We ran GFN1-xTB (tight binding) on wurtzite BP (P6₃mc, #186) (+1.5% (101̄0) biaxial strain, out-of-plane dimension fixed) and found that its energy relative to the unstrained cell is 7.009 meV/atom and its mean in-plane stress, positive in tension is 6.037 GPa.

We ran GFN1-xTB (tight binding) on BN (F-43m) (+2.4% biaxial strain in the (110) plane) and found that its energy relative to the unstrained cell is 20.24 meV/atom and its mean in-plane stress, positive in tension is 21.99 GPa.

When B19 WIr (under biaxial strain of -0.75% in the (100) plane) is calculated with PET-OMat-S (machine-learned potential), the energy relative to the unstrained cell is 3.064 meV/atom and the mean in-plane stress, positive in tension is -4.560 GPa.

We ran SevenNet-0 (machine-learned potential) on Cr₃Si (Fm3̄m, #225) (+1.6% strain along the [001] axis, no transverse cell relaxation) and found that its energy relative to the unstrained cell is 2.608 meV/atom and its uniaxial stress, positive in tension is 4.505 GPa.

When ZnMoN₂ (P6₃/mmc, #194) (under biaxial strain of +0.75% in the (101̄0) plane) is calculated with TM, the energy relative to the unstrained cell is 1.683 meV/atom and the mean in-plane stress, positive in tension is 3.812 GPa.

We ran MACE-MPA-0 (machine-learned potential) on A15 Nb3Sn (Pm-3n) (-1% uniaxial strain along [111]) and found that its energy relative to the unstrained cell is 1.001 meV/atom and its uniaxial stress, positive in tension is -1.698 GPa.

We ran WC on rock-salt PbTe (Fm-3m) (+0.75% uniaxial strain along [110]) and found that its energy relative to the unstrained cell is 0.274 meV/atom and its uniaxial stress, positive in tension is 0.354 GPa.

When ordered InP₀.₇₅As₀.₂₅ (P3m1, #156) (uniaxial [0001] strain of +1.6%) is calculated with PBEsol+D3, the energy relative to the unstrained cell is 2.356 meV/atom and the uniaxial stress, positive in tension is 1.806 GPa.